DFT results

formula	symmetry	functional	remark	Pugh's ratio B/G	speed of longitudinal sound waves [km/s]	sound velocity vT (shear mode) [km/s]	average speed of sound [km/s]	characteristic Debye temperature Θ [K]	minimum phonon thermal conductivity [W/(m·K)]
Hf3Ti2Al3	P63/mcm	r2SCAN	metallic, and in good metals electrons carry most of the heat	1.59	5.27	3.08	3.42	384	0.90
Pt8Ta	I4/mmm	r2SCAN	metallic, and in good metals electrons carry most of the heat	3.08	4.34	2.07	2.33	278	0.76
Cr4GaLiSe8	F-43m	r2SCAN	-	2.08	4.57	2.47	2.76	297	0.69
MoZrSr2O6	P2_1/c	r²SCAN+U	-	2.07	6.96	3.77	4.21	528	1.4
Pd3Rh2Y	Cmmm	r2SCAN	metallic, and in good metals electrons carry most of the heat	2.46	5.16	2.65	2.97	343	0.87
CoGeS	P2_1	r2SCAN	-	1.31	6.63	4.08	4.50	552	1.4
Au2Pd3Hf	Cmmm	r2SCAN	metallic, and in good metals electrons carry most of the heat	2.67	4.17	2.09	2.34	274	0.72
glaserite-type V2ScK3O8	-	r2SCAN	-	1.67	5.76	3.32	3.69	443	1.1
ordered Ba0.5Sr2.5Mg2	P4/mmm	r2SCAN	metallic, and in good metals electrons carry most of the heat	1.54	3.40	2.01	2.22	190	0.34
NiBa3Sb2O9	P-3m1	r²SCAN+U	-	1.61	6.08	3.55	3.93	491	1.3
AgLa2S4	P2_1/c	r2SCAN	-	2.57	4.39	2.22	2.49	260	0.60
Zn3AuRh2	Cmmm	r2SCAN	metallic, and in good metals electrons carry most of the heat	2.47	4.77	2.45	2.74	339	0.93
In2Pd9Sc	P4/mmm	r2SCAN	metallic, and in good metals electrons carry most of the heat	3.36	4.56	2.11	2.37	281	0.77
V2Ta2PbO11	R-3m	r2SCAN	-	2.56	5.29	2.68	3.00	362	0.97
AgSe2O5	C2/c	r²SCAN+rVV10	-	1.83	3.12	1.75	1.95	236	0.61
CuFe8	I4/mmm	r2SCAN	metallic, and in good metals electrons carry most of the heat	3.38	5.48	2.52	2.84	372	1.1
BiAu4Ca3	R-3m	r2SCAN	metallic, and in good metals electrons carry most of the heat	3.14	2.85	1.35	1.52	158	0.38
W4TaGe2Si8	I4/mmm	r2SCAN	metallic, and in good metals electrons carry most of the heat	1.18	6.72	4.24	4.67	578	1.5
GaCuNiZr	F-43m	r2SCAN	metallic, and in good metals electrons carry most of the heat	3.39	5.14	2.36	2.66	327	0.93
Ti2WZn	P4/mmm	r2SCAN	metallic, and in good metals electrons carry most of the heat	2.53	4.97	2.53	2.83	336	0.89
AlWVTi	F-43m	r2SCAN	metallic, and in good metals electrons carry most of the heat	2.05	5.72	3.11	3.47	418	1.1
Sc3La5	Cmmm	r2SCAN	metallic, and in good metals electrons carry most of the heat	1.81	3.21	1.81	2.01	189	0.38
Sr3Si4	P4_2/mnm	r2SCAN	-	1.57	4.82	2.83	3.13	311	0.65
Sr2BaSb2	P-3m1	r²SCAN+rVV10	-	2.03	3.17	1.73	1.93	165	0.30